Computed values

r2SCAN+rVV10 gives 2H-NbTe2 (P63/mmc) a formation enthalpy of -0.5 eV per atom.
r2SCAN predicts that strontium hydroxide bromide (Sr(OH)Br) (C2/m, #12) has a formation enthalpy of -2.2 eV per atom.
r2SCAN predicts that monazite-type CaSeO4 (P21/c) has a formation enthalpy of -1.8 eV per atom. As measured, CaSeO4 (phase not stated) has a formation enthalpy of -1120 kJ/mol.
r2SCAN+rVV10 predicts that Ag$_{2}$GeSe$_{2}$S (Cmc2$_{1}$, #36) has a formation enthalpy of -0.2 eV per atom.
r2SCAN gives Sr7CaPd2O12 (R32) a formation enthalpy of -2.5 eV per atom.
r2SCAN predicts that CuCdVO$_{4}$ (Cmcm, #63) has a formation enthalpy of -1.8 eV per atom.
r2SCAN predicts that LaPtO$_{3}$ (Pbcm, #57) has a formation enthalpy of -2.2 eV per atom.
r2SCAN predicts that lithium tantalate (LiTaO$_{3}$) (Pnma, #62) has a formation enthalpy of -2.8 eV per atom. In experiments on LiTaO3 (hexagonal, R3c), the formation enthalpy is -1419.2 kJ/mol (298 K).
r2SCAN+rVV10 gives AgInGeS4 (I-4) a formation enthalpy of -0.5 eV per atom.
r2SCAN gives AuOF (R-3) a formation enthalpy of -0.6 eV per atom.
r2SCAN gives alpha-BBO a formation enthalpy of -2.9 eV per atom.
r2SCAN+rVV10 predicts that ordered Hg$_{0.25}$Cd$_{0.75}$S (Pmn2$_{1}$, #31) has a formation enthalpy of -0.6 eV per atom.
r2SCAN gives B8 aluminum phosphide a formation enthalpy of -0.4 eV per atom. As measured, AlP (F-43m) has a formation enthalpy of -39.8 kcal/mol (298 K).
r2SCAN gives lithium zinc germanate (Li$_{2}$ZnGeO$_{4}$) (Pc, #7) a formation enthalpy of -2.0 eV per atom.
r2SCAN+rVV10 predicts that ordered Ba$_{0.5}$Sr$_{0.5}$As (P$\bar{6}$2m, #189) has a formation enthalpy of -1.3 eV per atom.
r2SCAN gives Na$_{3}$AlP$_{2}$ (Ibam, #72) a formation enthalpy of -0.7 eV per atom.
r2SCAN gives LuBiO3 (R3c) a formation enthalpy of -2.5 eV per atom.
r2SCAN+rVV10 gives ordered Hg$_{0.25}$Cd$_{0.75}$Se (P$\bar{4}$3m, #215) a formation enthalpy of -0.6 eV per atom.
r2SCAN gives calcium thioaluminate (CaAl$_{2}$S$_{4}$) (Fddd, #70) a formation enthalpy of -1.6 eV per atom.
r2SCAN predicts that monoclinic ZrPN3 (C2/c, No. 15) has a formation enthalpy of -1.2 eV per atom.
r2SCAN+U gives manganese hexafluorotitanate (MnTiF$_{6}$) (Fm$\bar{3}$m, #225) a formation enthalpy of -3.4 eV per atom.
r2SCAN gives SrAlGeH (P3m1, #156) a formation enthalpy of -0.6 eV per atom.
r2SCAN gives SrCaAg$_{2}$P$_{2}$ (P$\bar{3}$m1, #164) a formation enthalpy of -0.9 eV per atom.
r2SCAN+rVV10 predicts that tantalum triselenide (TaSe$_{3}$) (P2$_{1}$/m, #11) has a formation enthalpy of -0.8 eV per atom.